Na3AgMg4(PO4)4·4H2O (space group P1)
functional: HSE06
E_form: -2.04 eV atom⁻¹

monoclinic Bi₃SbTeSe₃S₄ (space group Cm, #8)
functional: vdW-DF-cx
E_form: -0.27 eV atom⁻¹

rhombohedral TiRe₂C₂ (space group R3̄m, #166)
functional: r²SCAN
E_form: -0.28 eV atom⁻¹

Cs2Ca2SbAs (space group Pmma)
functional: r2SCAN+rVV10
E_form: -1.05 eV atom⁻¹

trigonal Ag₂MgTe₂ (space group P3̄m1, #164)
functional: r2SCAN+rVV10
E_form: -0.42 eV atom⁻¹

tetragonal NbPt (space group P4/mmm, #123)
functional: r²SCAN
E_form: -0.71 eV atom⁻¹

monoclinic HoMoO₄Cl (space group C2/m, #12)
functional: r²SCAN
E_form: -2.75 eV atom⁻¹

monoclinic CsSc₄Se₆ (space group P2/m, #10)
functional: PBEsol
E_form: -1.70 eV atom⁻¹

tetragonal Cs₅Cd₄As₂Te₂I₃ (space group P4/mmm, #123)
functional: r2SCAN+rVV10
E_form: -1.08 eV atom⁻¹

monoclinic Ta₄₁Sb₆Se₁₀ (space group C2, #5)
functional: r²SCAN
E_form: -0.29 eV atom⁻¹

orthorhombic HfTeO₄ (space group Pna2₁, #33)
functional: r²SCAN
E_form: -2.30 eV atom⁻¹

tetragonal Mg₃Pt₄Au₂Ga₂Bi (space group I4/mmm, #139)
functional: r²SCAN
E_form: -0.59 eV atom⁻¹

rhombohedral Sc₅C₂N₂ (space group R3̄m, #166), spin polarisation off
functional: r2SCAN+rVV10
E_form: -1.32 eV atom⁻¹

cubic NiSi₂ (space group Fm3̄m, #225)
functional: LDA
E_form: -0.47 eV atom⁻¹
observed: formation enthalpy = -20.7 kcal/mol (CaF2 type)

orthorhombic Zr₄Mn₃Fe₃Co₂ (space group Amm2, #38)
functional: r²SCAN
E_form: -0.20 eV atom⁻¹

tetragonal La₂MgSi₂ (space group P4/mbm, #127)
functional: r²SCAN
E_form: -0.72 eV atom⁻¹